When one H2O molecule in amorphous phase of GeSe (site of lowest insertion energy in one supercell, nearest atom of the unperturbed glass 2.92 Å from its center, tightest contact H–Se 2.56 Å, thermal motion neglected) is calculated with r2SCAN+rVV10 (remark: a learned potential made the glass), the harmonic wavenumber ν̃ of the 7th highest guest mode in a rigid glass matrix is 180 1/cm, the harmonic wavenumber ν̃ of the 8th highest guest mode in a rigid glass matrix is 150 1/cm and the harmonic wavenumber ν̃ of the 9th highest guest mode in a rigid glass matrix is 110 1/cm.
We ran RPBE on rescaled PBEsol geometries on a free-standing 2.11 nm diameter [100] nanowire of cubic cobalt monoaluminide in #221 (88 atoms per unit cell, composition Al44Co44) and found that its maximum magnetic moment per atomic site is 1.48 Bohr magnetons, its minimum local magnetic moment (negative if antiparallel to the largest) is -0.32 Bohr magnetons and its Σμ_i over all atoms in the 88-atom cell is 10.32 Bohr magnetons.
We ran RPBE on r2SCAN geometries on a W-for-Al substitution in hexagonal titanium aluminum carbide Ti2AlC in #194 (remark: not checked against measurements) and found that its solution energy of W relative to bulk W and bulk Al is 2.43 eV.
When Be on B's site next to interstitial H in BN in F-43m (charge -1, spin 1/2, about C3v symmetry, nucleus: B with 4 N at 1.54 to 1.59 Å and 1 H at 1.62 Å, 1.62 Å from the atom with the most spin, mean of 3 alike) is calculated with DD-PBE0 on HSE06 geometries (remark: this charge is never the stable one), the isotropic hyperfine parameter a for ¹¹B is 1.30 MHz, the b(¹¹B) (A∥ = a + 2b) is 2.52 MHz, the ¹¹B quadrupolar coupling constant CQ is -0.48 MHz and the net spin within the atom's Voronoi cell is 0.005 electrons.
We ran r2SCAN+rVV10 on initially bare α-Al2O3(1-102), after replacing 6.6 O per nm² by 2 Cl each (1.22 nm² cell) (remark: a rebuilt layer, which a real surface needn't reach) and found that its Bader charge state (average net charge) of newly added Cl attached to 1 Al is -0.82 e and its mean Cl-Al bond distance for added Cl coordinated to 1 Al is 2.126 angstrom.
We ran HSE06 on N on O's site in amorphous In-Ga oxide (In:Ga = 1:5) (mean over sites, Fermi level at the conduction band minimum, against ½N2 and ½O2) (remark: a learned potential made the glass; not checked against measurements, and a related check on crystals missed) and found that its energy required to form the defect in charge state +1 is 5.86 eV and its energy required to form the defect in charge state -1 is 3.44 eV.
When the gas-phase ion-pair formation e⁻ + MoCl3(NMe2) → MoCl3⁻ + NMe2⁺ (rearranged) + e⁻ is calculated with r2SCAN-D4//ωB97X-D3(BJ) (remark: not checked against measurements), the thermodynamic threshold (T = 0 K) is 6.54 eV.
We ran r²SCAN on interstitial O in amorphous In-Ga-Zn oxide (In:Ga:Zn = 2:1:2) (at a site where it rests at charge 0 as a peroxide ion, with O bonded to Ga at 1.93 Å, In at 2.32 Å, In at 2.50 Å, and O bonded to Ga at 1.99 Å, Zn at 2.05 Å) (remark: a learned potential made the glass; not checked against measurements, and a related check on crystals missed; a single hole may be bound too weakly; one site in one model; includes a lasting rearrangement of the glass) and found that its effective U of the defect is -0.15 eV.